DFT results

Ga2Al2BP5 [R3m] was studied in DFT (PBEsol), where its formation energy equals -0.32 eV/atom.

ordered Hf0.5Ti0.5Pd3Zn2 [I4/mmm] was studied in DFT-LDA (remark: doubtful: it includes the strain energy of another functional's geometry), where its formation energy equals -0.59 eV/atom.

Within r²SCAN-L, VAuAl [P63/mmc] (remark: not the ground state) is found to have a formation energy of -0.26 eV/atom.

Within PET-OMAD-S (machine-learned potential), NaIn3P2Te2 [P-4m2] is found to have a formation energy of -0.34 eV/atom.

WAlSe2S2 [Cmmm] was studied in r²SCAN+SOC, where its formation energy equals -0.55 eV/atom.

Within DFT (PBEsol), Ag2CdSnSe2S2 [Pm] is found to have a formation energy of -0.26 eV/atom.

SrZnInGe2 [Imm2] was studied in rSCAN, where its formation energy equals -0.30 eV/atom.

Within r²SCAN+SOC, ordered In0.25Al0.75P0.5Sb0.5 [C2] (remark: doubtful: it includes the strain energy of another functional's geometry) is found to have a formation energy of -0.42 eV/atom.